MoVTe4 [P-6m2, #187], -1.5% uniaxial strain along [1-100] by rVV10 → largest local spin magnetic moment μ_spin 1.032 Bohr magnetons, strain energy 1.685 meV atom⁻¹, applied uniaxial stress (σ > 0 for tension) -1.356 GPa